Simulation summary

We ran SevenNet-0 (machine-learned potential) on NiPd3 in Pm-3m and found that its compression modulus is 191 GPa.
We ran GGA-PBE on InBAs2 in P-4m2, no. 115 and found that its compression modulus is 74 GPa.
We ran GGA-PBE on Zn3CaO4 in Amm2, no. 38 and found that its compression modulus is 100 GPa.
When AlMg in R-3m, no. 166 is calculated with MACE-MPA-0 (machine-learned potential), the compression modulus is 54 GPa.